DFT results

With DFT (PBEsol), we obtain for the (001) surface of AgZr2 [I4/mmm] (18.2 Å film) a specific surface energy of 2.44 J m-2.

With PET-OMAD-S (machine-learned potential), we obtain for MoTaN2 [P-3m1, trigonal] an elastic modulus C44 of 265.9 GPa.